Calculated properties

| crystal | case | method | remark | log10 of the uptake rate on Ir(111) over that on SiO2 (250 °C) | log10 of the uptake rate on Ir(111) over that on SiO2 (400 °C) | log10 of the uptake rate on Ir(111) over that on SiO2 (550 °C) |
|---|---|---|---|---|---|---|
| bare Ir(111) versus amorphous SiO2 with 4.1 OH per nm² | initial uptake of MoOCl4 with no inhibitor, precursor at 10 Pa | transition-state theory on rev-vdW-DF2//r2SCAN+rVV10 (no better than guessing on published processes) | this method missed its lab check on sticking probabilities; first steps on ideal surfaces, not a film's selectivity; one patch of a glass that a learned potential made; the slab has a lower form; this approach missed its lab check on selectivity; uptake on Ir(111) may be too high | 2.3 | 2.9 | 2.7 |